Computed values

Task: estimate the r2SCAN result for monoclinic Sn3Se2Br2 [P21/m].
Answer: total magnetic moment per atom 0.00 μB/atom

Task: estimate the r2SCAN result for hexagonal BaNiSb (barium nickel antimonide) [P-6m2].
Answer: formation energy from the elements -0.71 eV/atom

Task: estimate the r2SCAN result for hexagonal intermetallic Zr6PdPb2 [P-62m].
Answer: mass density 8.71 g/cm^3, cohesive energy of the solid 5.25 eV/atom and DOS at EF 0.783 per eV per atom

Q: What does r2SCAN give for YAuO2 [R-3m] (temperature: 300, grain: 20)?
A: The phonon thermal conductivity κph in the direction where it is highest, from the Boltzmann equation with r2SCAN at 300 K is 6.04 W/m·K, the average LTC at 300 K excluding isotope scattering, from r2SCAN Boltzmann transport calculations is 5.39 W/m·K, the four-phonon (4ph) share of scattering among the phonons responsible for heat transport at 300 K from the Peierls–Boltzmann equation in r2SCAN is 22 % and the κ-weighted median phonon MFP (r2SCAN, BTE, 300 K) is 8.8 nm.

Task: estimate the r2SCAN result for hexagonal Y4NiCu3Si4 (yttrium nickel copper silicide) [P-6m2].
Answer: total magnetic moment per atom 0.00 μB/atom

Q: What does r2SCAN+rVV10 give for Zr2B2S [P-6m2]?
A: The atomic volume is 13.1 Å³ per atom.

Q: What does HSE06 give for AlVO4 [I-4]?
A: The theoretical bandgap is 5.02 eV.

Q: What does r2SCAN+rVV10 give for FrLi(N3)2 [I-42d]?
A: The mass density is 3.44 g/cm^3 and the energy relative to the most stable decomposition products is 53 meV per atom.